Calculated properties

formula, symmetry, system, functional, remark, result
Rb2ZnGe, Cmcm, -, PBE0, -, calculated largest energy gap near the Fermi level 1.574 eV; calculated energy gap between occupied and unoccupied states 1.574 eV
CMg2Y6, C2/m, "(001) facet, 5.7-Å-thick slab", r²SCAN, -, density of states within about 0.2 eV of the Fermi energy 1.659 states/eV per atom
AgPS4Zn, I-4, "substitutional germanium impurity at the phosphorus site, substitution level 1/5", HSE06, doubtful: it includes the strain energy of another functional's geometry, energy of substitution 1.25 eV
Pd8Zn2Se, P4/mmm, "P substituting for Se, 1 in 4", r²SCAN, -, a 3.910 Å; c lattice constant 10.87 Å; average nearest-neighbor distance at the 8-coordinate dopant site 2.432 Å; atomic volume change ΔΩ/Ω_0 -0.969 %
AlCaCu2, R3m, "(11-20) facet, 6.3-Å-thick slab", PBEsol, -, surface energy per unit area 1.19 J/m²
Cr3V5, P4/mmm, "(110) facet, 6.1-Å-thick slab", HSE06, -, calculated VBM–CBM gap 0.00 eV
ordered Cd0.5Hg0.5Te, P2_1/c, "free-standing 2D crystal, number of layers: 3", PET-OMat-S+D3(BJ) (machine-learned potential), -, cleavage energy 0.44 J/m²
Lu2O4Zn, C2/m, "substitutional zirconium impurity at the lutetium site (site 2 of 2), substitution level 1/8", HSE12, -, calculated largest energy gap near the Fermi level 2.629 eV; calculated energy gap between occupied and unoccupied states 1.244 eV; total magnetization of the cell 1 μB; largest on-site spin moment 0.070 μB
LaNiP2Sc, P6_3mc, "(10-10) facet, 10.4-Å-thick slab", PBEsol, -, work function Φ 3.18 eV
V3Ni, Pm-3n, "Bi substituting for V, 1 in 24", HSE06, -, energy of substitution 1.57 eV
BaHOBr, Pnma, "Cl substituting for Br, 1 in 8", r²SCAN0, -, calculated largest energy gap near the Fermi level 6.834 eV; calculated energy gap between occupied and unoccupied states 6.834 eV
CN2Ti3, P4/nmm, "(100) facet, 6.0-Å-thick slab", PBEsol, -, surface energy per unit area 3.35 J/m²
CoCrCu2O4, C2/m, -, PBEsol, -, largest on-site spin moment 2.346 μB
Na4NpO5, I4/m, -, LDA+U, -, calculated energy gap between occupied and unoccupied states 2.701 eV
WFePt2, P4/mmm, -, MACE-MPA-0 (machine-learned potential), -, mean atomic volume 14.8 Å³/atom
ordered MoSe0.5Te1.5, Cm, "free-standing 2D crystal, number of layers: 2", r²SCAN+rVV10, doubtful, harmonic mean of the directional hole effective masses 0.680 m0
C4Hf2TiW, R3m, "(11-20) facet, 4.7-Å-thick slab", HSE12s, doubtful: it includes the strain energy of another functional's geometry, surface energy per unit area 3.77 J/m²
TaW6, I4/mmm, -, HSE06, doubtful: it includes the strain energy of another functional's geometry, E_f -0.06 eV/atom
alpha-Sn, Fd-3m, "Re substituting for Sn, 1 in 32", r²SCAN, -, energy of substitution 3.80 eV
Ga3La, C2/m, "(100) facet, 10.9-Å-thick slab", HSE06, -, density of states within about 0.2 eV of the Fermi energy 0.282 states/eV per atom
H4FeO2Br2, C2/m, "neutral O vacancy, 36-atom cell", r²SCAN, doubtful, calculated largest energy gap near the Fermi level 0.794 eV; calculated energy gap between occupied and unoccupied states 0.794 eV
ordered IrSbTe0.5S0.5, P2_1, -, r²SCAN, -, harmonic mean of the directional hole effective masses 0.346 m0; formation energy referenced to the P213 phases of IrSbTe and IrSbS 66.38 meV atom⁻¹
LaIr4B4, P42/n, -, r²SCAN, -, E_f -0.64 eV/atom
SiV6W, Pm-3, "substitutional titanium impurity at the vanadium site, substitution level 1/24", r²SCAN+SOC, -, density of states within about 0.4 eV of the Fermi energy 0.910 states/eV per atom
In23Pd3SnY6, P2/m, -, r²SCAN, -, a 6.602 Å; b-axis length 12.02 Å; c lattice constant 10.43 Å
BiInSn, I4mm, "(100) facet, 3.6-Å-thick slab", PET-OMat-S (machine-learned potential), -, surface energy per unit area 0.32 J/m²
ordered Mg0.2Hg0.4Zn0.4Te, I-4m2, "(100) facet, 8.9-Å-thick slab", PBEsol, -, electron affinity χ 4.03 eV
Ta2W2MoN5, P-6m2, "neutral Mo vacancy, 40-atom cell", HSE03, -, density of states within about 0.4 eV of the Fermi energy 0.260 states/eV per atom
AgCuNiSn, R-3m, -, PBEsol, -, mean atomic volume 14.6 Å³/atom
ScTlGeCl6, P312, -, PBEsol, -, elastic stiffness c13 13.68 GPa; elastic stiffness c33 16.30 GPa; elastic stiffness c44 8.05 GPa; Hill-averaged Poisson ratio 0.353; isotropic aggregate V_P 2.819 km/s; v_t (polycrystal) 1.344 km/s
LuAgSn, P-62m, "Au substituting for Ag, 11.1% Au", r²SCAN, -, density of states within about 0.4 eV of the Fermi energy 0.159 states/eV per atom
ordered PtS1.25Te0.75, Pm, "neutral missing platinum atom (site 1 of 4), 24-atom cell, chemical potentials of the pure elements", r²SCAN+rVV10, -, formation enthalpy 3.02 eV